Mo(110) (clean surface), reaction [CH3S]* + Mo(CO)6 → [CH3S]Mo(CO)5* + CO at a full inhibitor layer of methanethiol (bound by MeSH → CH3S* + ½ H2; 7.8 per nm²), less one molecule per cell,, 1.54 nm² cell, gas at 10 Pa by transition-state theory on optB88-vdW//r2SCAN+rVV10 (remark: not checked against measurements; an upper limit; from a constrained structure, not a true saddle; the top may be a constrained point on the way into the layer; with estimated vibrations) → Arrhenius activation energy of the reaction from the adsorbed state at 250 °C 0.97 eV, decadic logarithm of the rate coefficient in s⁻¹ for reaction out of the adsorbed state at 250 °C -0.4, common logarithm of the rate coefficient for the reverse process (per second) at 250 °C 9.1, log10 γ (γ = reaction probability per collision) at 250 °C -12.0
entrance-channel complex of the gas-phase HfCl$_4$ + c-(NHSiH$_2$NHSiH$_2$) → Hf(NHSiH$_2$NHSiH$_2$Cl)Cl$_3$ reaction, singlet; second reactant: a molecular model of a silazane ring of two Si; surface modeled: silicon nitride by ωB97X-D3(BJ) (remark: a structure keeps a stray imaginary mode) → S − S(separated reactants) at 298 K and 1 bar -165.0 J/(mol K)
Ti–O bond cleavage in Ti(OH)$_2$F-OTi(OH)$_3$ (a cluster model of TiO$_2$) by H$_3$PO$_4$ in aqueous solution, 3 further explicit waters, etchant at 1 mol/L, a path on which the metal first binds the new group by ωB97M-V/SMD//B3LYP-D4 (remark: this method missed its lab check; rough, as its top isn't a saddle; the metal has fewer neighbors than in many solids, so may react far more easily than its film; the metal may hold too few waters; ωB97M-V's barriers on metals are below measured ones; forms with a further bridge, which can be much lower, were left out) → effective activation Gibbs energy at 25 °C (maximum rise above the lowest preceding minimum, reactants and off-path minima included) 57.0 kJ/mol, base-10 logarithm of the per-bond Eyring rate in s⁻¹ at 25 °C and an etchant concentration of 1 mol L⁻¹ 2.8
vapor-phase oxidative addition (OA) step IrCl(CO)$_2$ + SiH$_2$Cl$_2$ → Ir(SiH$_2$Cl)Cl$_2$(CO)$_2$ by PBE0-D3(BJ)//ωB97X-D3(BJ) (remark: the same calculation in ωB97M-V missed its lab check on activation energies) → activation enthalpy at 298 K relative to the separated reactants on the singlet surface -40.8 kJ/mol
surface reaction CH$_2$CH* → C$_2$H$_2$* + H* on the Si-terminated PtSi(011) surface (axes b < a < c) by harmonic transition-state theory on r2SCAN+rVV10//rev-vdW-DF2 (remark: the same calculation in rev-vdW-DF2 missed its lab check on barriers) → log10 of the forward rate coefficient in s⁻¹ at 200 °C -2.3, log10 of the forward rate coefficient in s⁻¹ at 300 °C 0.2, log10 of the forward rate coefficient in s⁻¹ at 400 °C 1.9, log₁₀(k_−1/s⁻¹), reverse step, per site with θ = 1 for each reacting adsorbate, T = 300 °C -1.4
a free-standing (11-20) film of 10 cation layers cut from wurtzite (P63mc) AlN, at +2% biaxial strain, bare by one-shot HSE06 on r2SCAN+rVV10 orbitals and geometries (remark: not checked against measurements; the k-mesh can miss a band edge) → average ionization potential of the two surfaces 6.58 eV, χ (mean of both faces) 2.31 eV, calculated VBM–CBM gap (counting any surface states) 4.3 eV
gaseous Ti(vinyl)Cl3, name: trichloro(vinyl)titanium by ωB97M-V//ωB97X-D3(BJ) (remark: not checked against measurements; unsure, as CCSD(T) disagrees) → AIE (cation rearranges) 8.77 eV
LuNi$_2$Si$_2$ (#139), r2SCAN structure by HSE06 hybrid DFT → ρλ along the a axis at constant λ 11.9 ×10⁻¹⁶ Ω m², ρ₀λ product along c (constant mean free path approximation) 7.09 ×10⁻¹⁶ Ω m², ρ$_{0λ}$ from the directionally averaged conductivity in the constant-mean-free-path approximation 9.69 ×10⁻¹⁶ Ω m²
S-atom loss on electron ionization of gaseous MoSCl$_3$ (products: MoCl$_3$⁺ + S + 2 e⁻) by B2GP-PLYP-D3(BJ)//ωB97X-D3(BJ) (remark: not checked against measurements) → 0 K thermochemical threshold energy 13.28 eV
gas-phase reaction [B(OH)3]2 → 2 B(OH)3 by a collision-limit estimate on CCSD(T)//PBE0-D3(BJ) (remark: not checked against measurements; the dimer is a loose pair) → log10 of the upper limit to the high-pressure-limit rate constant (s⁻¹) at 200 °C 12.9
Ir(CH2CHCH2)3 adsorbed on Ir(211) by RPBE//rev-vdW-DF2 (remark: the same calculation in rev-vdW-DF2 missed its lab check on binding energies) → Gibbs adsorption energy within the harmonic approximation at 200 °C and 10 Pa -1.43 eV, Gibbs adsorption energy within the harmonic approximation at 300 °C and 10 Pa -1.12 eV, Gibbs adsorption energy within the harmonic approximation at 400 °C and 10 Pa -0.81 eV
a-Al$_2$O$_3$ with 7.2 F/nm², reaction Al* + 3 F* + PMe3(g) → Al vacancy + AlF3(PMe3)(g) at a top Al atom (originally bonded to 2 O and 2 F), 1.11 nm² cell by rev-vdW-DF2//r2SCAN+rVV10 (remark: not checked against measurements; one patch of a glass that a learned potential made; the surface is metastable, as it has a lower form) → overall reaction energy, normalised to the number of atoms removed 1.26 eV
Y in place of Hf paired with a vacancy of O at the 180° domain wall on (010) in polar orthorhombic (Pca21) HfO2, with the tetragonal pattern reversed and the polar layers in register, which is locally Pbca, charge +1, defect at (0, 0, 0) and (-0.25, -0.25, -0.25) of the non-polar parent's cell, 3-fold O site, one defect per 53 Å² of wall, wall moving with oxygen crossing the cation plane by HSE06 on r2SCAN+rVV10 geometries (remark: not checked against measurements) → domain-wall motion barrier without the defect, for the same wall area 0.930 eV
gaseous Ge(CH2Ph)Cl3, name: (benzyl)trichlorogermane by B2GP-PLYP-D3(BJ)//ωB97X-D3(BJ) (remark: not checked against measurements) → vertical ionization energy 9.06 eV, ionization energy (adiabatic) 8.77 eV, AEA 1.34 eV, vertical detachment energy (VDE) of the anion 3.15 eV
perovskite SrTiO$_3$ with 1 Ti replaced by Hf in a supercell of 4 formula units, (001) film at -3% biaxial strain, space group P4, pseudocubic axes a ≤ b by r2SCAN+rVV10 (remark: not checked against measurements; for one orientation of the dopants; omits the quantum motion that keeps real SrTiO3 non-polar; includes local shifts around the defects) → mean Ti polar displacement ⟨u$_a$⟩ 0.000 angstrom, mean polar off-centring of titanium along the b axis 0.000 angstrom, mean polar off-centring of titanium along the c axis 0.115 angstrom
reaction Al(CH3CH(CH2)CH3)2(Me-amd)* → Al(CH3CH(CH2)CH3)(Me-amd)* + CH3CH(CH2)CH3* on Al-terminated θ-CuAl2(001), Me-amd: N,N'-dimethylacetamidinate by harmonic transition-state theory on RPBE//rev-vdW-DF2 → log₁₀(k_−1/s⁻¹), reverse step, per site with θ = 1 for each reacting adsorbate, T = 300 °C 0.8, log10 of the reactive sticking coefficient at 300 °C -19.2
polar o-phase of Hf$_{0.5}$Zr$_{0.5}$O$_2$ (space group Pca2_1) doped with W at 12.5% of cation sites and charge-balanced by vacancies on 6.25% of cation sites, stress-free, one quasi-random Zr14Hf12W4O64 cell by HSE06 hybrid DFT (remark: not checked against measurements; the polar phase is strongly distorted) → calculated VBM–CBM gap (counting any defect levels) 4.1 eV
Rh_Mo in free-standing monolayer 2H-MoSe$_2$ by r2SCAN+rVV10 (remark: not checked against measurements) → charge-neutral formation energy from face-centered cubic rhodium and body-centered cubic molybdenum 3.03 eV
the gas-phase dissociative ionization e⁻ + WCl2Br2 → WCl2Br + Br⁺ + 2 e⁻ by ωB97M-V//ωB97X-D3(BJ) (remark: not checked against measurements) → 0 K thermochemical threshold energy 14.83 eV
O vacancy with added 2 H near the interface of nitrided SiO2 on the polar faces of 4H-SiC, 0.9 Å into the amorphous SiO2 from interface 1, the Si face, (0001), of 4H-SiC against nitrided SiO2 by HISS (remark: one site in one model; shallow levels aren't counted) → stable charge state in the p-type limit (E$_F$ at the top of the 4H-SiC valence band) 2 e, thermodynamically stable charge state with the Fermi level at the 4H-SiC CBM 0.00 e
amorphous multicomponent oxide with In, Ga and Zn cations in a mole ratio of 3:2:1, O atom (of a hydroxyl; neighbours Ga at 2.15 Å (which has 6 O), In at 2.26 Å (5 O), In at 2.40 Å (5 O); H at 0.998 Å; 1.0 Å from the defect) at interstitial H (charge -1; as a hydroxyl; nearest metals Ga at 2.4 Å, Zn at 2.6 Å, In at 2.7 Å, Ga at 2.8 Å and In at 2.9 Å) by r2SCAN ΔSCF (remark: a learned potential made the glass; it may ionize in a larger cell; metals trap two of the electrons, and in HSE06 such forms are almost never as stable as charge +1; without the cell's charged background, about 0.2 eV higher per unit of positive charge) → XPS chemical shift ΔE$_b$ of the O 1s level relative to its mean in the defect-free film 0.97 eV
clean Si(100)-p(2×2) (buckled dimers) + 13.5 F/nm², one impact of a neutral 50 eV Ar atom, incident at 75° from the normal, on a line that passes 1.42 Å from F 0.9 Å above the top and 1.69 Å from F 0.3 Å above the top, slab at 0 K, at the moment of the greatest force on the projectile by r2SCAN meta-GGA (remark: not checked against measurements; one trajectory, not a mean) → potential energy U, with U = 0 for the slab at rest and the projectile infinitely far away 4.16 eV
amorphous SiO2 with 4.1 Si-CH3 per nm², surface Si atom (bonded to 3 O, and to O of the adsorbate; 1.9 Å below the adsorbate-free surface's top heavy atom) beside reacted H2O2 (split into OH (on Si) and CH4O (with CH3 from the slab, with no bond to the surface)), coverage 0.69 per nm² by r2SCAN on r2SCAN+rVV10 geometries (remark: one small patch, and a learned potential made the glass; other products may be lower) → ground-state partial charge on Si from Bader analysis 3.23 e, QTAIM charge of Si in the presence of the core hole, including the hole's charge 3.49 e
gas-phase negative ion formation via e⁻ + RuClBr$_3$ → RuClBr$_2$ + Br⁻ by PBE0-D3(BJ)//ωB97X-D3(BJ) (remark: not checked against measurements) → 0 K thermochemical threshold energy -1.25 eV